{"compound": "HfMn4Ni15", "space_group": "P4/mmm", "method": "r2SCAN meta-GGA", "formation enthalpy [eV/atom]": -0.24}
{"compound": "NiPt2", "space_group": "P-3m1", "method": "r2SCAN meta-GGA", "unscreened Drude ħω_p [eV]": 6.85, "smallest principal Drude plasma energy ħω_p [eV]": 2.91, "−ε′/ε″ (633 nm)": 0.63, "opaque-surface solar absorptance α_sol [%]": 25, "luminous transmittance T_lum for a 10 nm thin film [%]": 17, "width of the hyperbolic region [eV]": 0.09}
{"compound": "Cs2Au2VTe4", "space_group": "C222", "method": "r²SCAN+rVV10", "plasma frequency [eV]": 1.08, "rms electron group velocity at EF [×10⁵ m/s]": 2.24, "product of electrical resistivity ρ and carrier mean free path λ [×10⁻¹⁶ Ω m²]": 98.6, "lowest plasma frequency ωp [eV]": 0.40, "maximum plasma frequency [eV]": 1.33, "ρλ along the most favorable axis [×10⁻¹⁶ Ω m²]": 66.1}
{"compound": "YMgGa4", "space_group": "P-6m2", "method": "r2SCAN meta-GGA", "average partial charge on yttrium by Bader partitioning [e]": 1.55, "average partial charge on magnesium by Bader partitioning [e]": 1.54, "average partial charge on gallium by Bader partitioning [e]": -0.77}
{"compound": "Sc12Co6Te", "space_group": "Im-3", "method": "r2SCAN meta-GGA", "Co spin moment magnitude (with SOC) [μB]": 0.48, "total spin moment M_spin with spin–orbit coupling (SOC) [μB per formula unit]": 0.73}
{"compound": "YbAc2Mg", "space_group": "Fm-3m", "method": "r2SCAN meta-GGA", "cell volume per atom [Å³ per atom]": 37.2}
{"compound": "C24H12I4N2", "space_group": "P-1", "method": "r²SCAN+rVV10", "hull distance [meV/atom]": 388, "crystal binding energy relative to isolated atoms [eV/atom]": 5.23, "ρ_calc [g/cm3]": 2.38, "spin-orbit-corrected formation energy per atom [eV/atom]": 0.213}
{"compound": "CaY2Zn4Si4", "space_group": "Immm", "method": "r2SCAN meta-GGA", "L* value": 75, "a* (CIELAB colour)": -1, "CIELAB yellow-blue coordinate b*": 1, "CIELAB chroma": 2}